Computed values

r2SCAN+rVV10//rev-vdW-DF2 gives the reaction Rh(Cp)* → Rh(cyclo[CCHCHCHCH])* + H* on Si-terminated MnP-type RhSi(011) (axes b < a < c) (remark: the same calculation in rev-vdW-DF2 missed its lab check; the barrier may be too low, as DFT didn't follow the whole path) an ETS − EIS, with the adsorbed reactant as initial state of 1.82 eV.

rev-vdW-DF2 predicts that the H-transfer step from adsorbed CH3C(CH2)O to the Mo(110) surface, CH3C(CH2)O* → CH3C(CH)O* + H* (remark: this method missed its lab check) has an ETS − EIS, with the adsorbed reactant as initial state of 0.44 eV.

rev-vdW-DF2 predicts that the surface reaction CHCCHC_ads → CCHCC_ads + H_ads on IrAl(110), Al/Ir termination (remark: this method missed its lab check; a much lower path may exist) has an ETS − EIS, with the adsorbed reactant as initial state of 1.29 eV.

rev-vdW-DF2 gives the reaction CHCHCHCHCCHC* → CCHCHCHCCHC* + H* on Ir(111) (remark: this method missed its lab check) an ETS − EIS, with the adsorbed reactant as initial state of 0.53 eV.

RPBE//rev-vdW-DF2 gives SiCl2OCH3* dissociation to CH3O* + SiCl2* on NbSi2(10-12)-Si an ETS − EIS, with the adsorbed reactant as initial state of 0.39 eV.

RPBE//rev-vdW-DF2 predicts that the reaction RuO(Cp)* → RuO* + (Cp)* on Ru(10-15) (remark: the barrier may be too low, as DFT didn't follow the whole path) has an ETS − EIS, with the adsorbed reactant as initial state of 0.40 eV.

r2SCAN+rVV10//rev-vdW-DF2 predicts that the reaction CH3N(CH3)CH2C* → CH3N(CH3)CHC* + H* on Al/Ni-terminated NiAl(110) (remark: the same calculation in rev-vdW-DF2 missed its lab check) has an ETS − EIS, with the adsorbed reactant as initial state of 0.67 eV.

rev-vdW-DF2 gives the decomposition of adsorbed Si(CH3)2(OC(CH3)(CHC(CH3)(O))) to adsorbed acetylacetonate and adsorbed Si(CH3)2 on Ni(111) (acac: acetylacetonate) (remark: this method missed its lab check) an ETS − EIS, with the adsorbed reactant as initial state of 0.56 eV.

RPBE//rev-vdW-DF2 gives the reaction Si2H6* → 2 SiH3* on Si-terminated TiSi(210) (axes b < c < a) (remark: an adsorbate has partly split) an ETS − EIS, with the adsorbed reactant as initial state of 0.53 eV.

RPBE//rev-vdW-DF2 predicts that the H-transfer step from adsorbed CH2CO to the Rh(111) surface, CH2CO* → CHCO* + H* has an ETS − EIS, with the adsorbed reactant as initial state of 0.40 eV and an ETS relative to the gas-phase reactant of -0.41 eV.

rev-vdW-DF2 gives the TaN(10-11) surface reaction Ta(NH)Br* → Ta(NH)* + Br* (ε phase, N-terminated slab) (remark: this method missed its lab check) an ETS − EIS, with the adsorbed reactant as initial state of 0.47 eV.

rev-vdW-DF2 predicts that the reaction B2* → 2 B* on Si-terminated C54-TiSi2(111) (remark: this method missed its lab check; the saddle has no imaginary mode on a rigid slab; the surface itself rearranges; the barrier may be too low, as DFT didn't follow the whole path) has an ETS − EIS, with the adsorbed reactant as initial state of 1.56 eV.

RPBE//rev-vdW-DF2 gives CH3(a) → CH2(a) + H(a) on the Si-terminated (10-12) face of TaSi2 an ETS − EIS, with the adsorbed reactant as initial state of 0.81 eV.

RPBE//rev-vdW-DF2 predicts that the surface reaction SiCl2F2* → SiClF2* + Cl* on the Ni-terminated δ-Ni2Si(100) surface (axes b < a < c) (remark: the reactant is unbound in this method, so this means little) has an ETS − EIS, with the adsorbed reactant as initial state of 0.35 eV.

r2SCAN+rVV10//rev-vdW-DF2 gives CCCC(ads) → CCC(ads) + C(ads) on mixed-terminated (Co/Si) CoSi(100) (remark: the same calculation in rev-vdW-DF2 missed its lab check; the surface itself rearranges; the slab's lower magnetic state isn't used) an ETS − EIS, with the adsorbed reactant as initial state of 0.89 eV.

optB88-vdW//rev-vdW-DF2 gives SiCl2CH3(a) → SiClCH3(a) + Cl(a) on the Si-terminated (110) face of Mo3Si (remark: the same calculation in rev-vdW-DF2 missed its lab check) an ETS − EIS, with the adsorbed reactant as initial state of 0.29 eV.

r2SCAN+rVV10//rev-vdW-DF2 gives the reaction Ru(CH2C(CH)CH2)(CO)3* → Ru(CO)3* + CH2C(CH)CH2* on Ru/Si-terminated CsCl-type RuSi(110) (remark: the same calculation in rev-vdW-DF2 missed its lab check) an ETS − EIS, with the adsorbed reactant as initial state of 0.83 eV.

optB88-vdW//rev-vdW-DF2 predicts that the reaction AlH2(N(CH3)3)* → AlH(N(CH3)3)* + H* on Al/Co-terminated CoAl(110) (remark: the same calculation in rev-vdW-DF2 missed its lab check) has an ETS − EIS, with the adsorbed reactant as initial state of 0.01 eV.

r2SCAN+rVV10//rev-vdW-DF2 predicts that the surface reaction Ti(NH2)F4_ads → Ti(NH2)F3_ads + F_ads on TiN(100), N/Ti termination (remark: the same calculation in rev-vdW-DF2 missed its lab check) has an ETS − EIS, with the adsorbed reactant as initial state of 1.47 eV.

rev-vdW-DF2 gives the reaction MoO2Br2* → MoO2Br* + Br* on Si-terminated tetragonal MoSi2(112) precovered with 12.1 O per nm² (1.24 nm² cell) (remark: this method missed its lab check on clean surfaces' barriers; the surface itself rearranges; the layer rearranges into a higher form than its reference, and a lower one may exist; it may split as it lands; the layer has a lower arrangement that the search missed; may include a further rebuilding of the surface) an ETS − EIS, with the adsorbed reactant as initial state of 1.95 eV.

r2SCAN+rVV10//rev-vdW-DF2 gives the transfer of (CH3)3CNH from adsorbed Mo((CH3)3CNH)(NH2) to the Mo/N-terminated β-Mo2N(001) surface to leave adsorbed Mo(NH2) (remark: the same calculation in rev-vdW-DF2 missed its lab check; the program warned about an electronic state) an ETS − EIS, with the adsorbed reactant as initial state of 1.02 eV.

RPBE//rev-vdW-DF2 gives Al(CH3)2I(a) → Al(CH3)2(a) + I(a) on the Al-terminated (110) face of Al3Ta an ETS − EIS, with the adsorbed reactant as initial state of 0.27 eV and an ETS relative to the gas-phase reactant of -0.40 eV.

RPBE//rev-vdW-DF2 predicts that the reaction cyclo[CH(Si)CHCHCHCH]* → (Cp)* + Si* on Si-terminated IrSi(011) (axes b < a < c) has an ETS − EIS, with the adsorbed reactant as initial state of 0.64 eV.

optB88-vdW//rev-vdW-DF2 gives the reaction W(CH3C(CH2)(CH3)N)((CH3)3CN)* → W((CH3)3CN)* + CH3C(CH2)(CH3)N* on Si-terminated tetragonal WSi2(112) (remark: the same calculation in rev-vdW-DF2 missed its lab check; the saddle has no imaginary mode on a rigid slab) an ETS − EIS, with the adsorbed reactant as initial state of 1.69 eV.

optB88-vdW//rev-vdW-DF2 gives the reaction CCN* → C2* + N* on Si-terminated PtSi(011) (axes b < a < c) (remark: the same calculation in rev-vdW-DF2 missed its lab check; the surface itself rearranges) an ETS − EIS, with the adsorbed reactant as initial state of 3.09 eV.

RPBE//rev-vdW-DF2 predicts that the elementary step Al(CH3)ClF* → Al(CH3)F* + Cl* on the Al-terminated (110) surface of γ-TiAl has an ETS − EIS, with the adsorbed reactant as initial state of 0.26 eV and an ETS relative to the gas-phase reactant of -0.86 eV.

r2SCAN+rVV10//rev-vdW-DF2 predicts that the reaction Co(tmeda)* → Co(CH3N(CH3)CH2CHN(CH3)CH3)* + H* on Si-terminated CoSi2(111) (tmeda: tetramethylethylenediamine) (remark: the same calculation in rev-vdW-DF2 missed its lab check; the barrier may be too low, as DFT didn't follow the whole path) has an ETS − EIS, with the adsorbed reactant as initial state of 0.86 eV.

rev-vdW-DF2 predicts that the reaction CCHC* → CHC* + C* on Si-terminated HfSi(210) (axes b < c < a) (remark: this method missed its lab check) has an ETS − EIS, with the adsorbed reactant as initial state of 2.01 eV.

r2SCAN+rVV10//rev-vdW-DF2 gives the surface reaction CH2N_ads → CH2_ads + N_ads on RhAl(110), Al/Rh termination (remark: the same calculation in rev-vdW-DF2 missed its lab check) an ETS − EIS, with the adsorbed reactant as initial state of 2.29 eV.

RPBE//rev-vdW-DF2 gives C2H5 transfer from adsorbed Al(CH3CH(CH3)O)(C2H5) to the Al-terminated Al3Ti(110) surface leaving adsorbed Al(CH3CH(CH3)O) an ETS − EIS, with the adsorbed reactant as initial state of 0.75 eV.

rev-vdW-DF2 gives the F-transfer step from adsorbed AlH2F to the W(110) surface, AlH2F* → AlH2* + F* (remark: this method missed its lab check) an ETS − EIS, with the adsorbed reactant as initial state of 1.19 eV and an ETS relative to the gas-phase reactant of -2.10 eV.

rev-vdW-DF2 gives the reaction Al(C2H5)(acac)* → Al(acac)* + C2H5* on Al/Sc-terminated Al3Sc(111) (acac: acetylacetonate) (remark: this method missed its lab check) an ETS − EIS, with the adsorbed reactant as initial state of 0.99 eV.